Simulation summary

When orthorhombic Pb2ZrHfO6 in Pmm2, #25 (-0.8% uniaxial strain along [001]) is calculated with GGA-PBE, the longest distance from O to its first shell of neighbours is 2.116 Å and the mean transverse strain is 0.224 %. We ran PBE0 on cubic MgO (magnesium oxide) in F-43m, #216 and found that its calculated band gap is 5.90 eV. In experiments on MgO (Fm-3m), the band gap is 7.7 eV (approximate).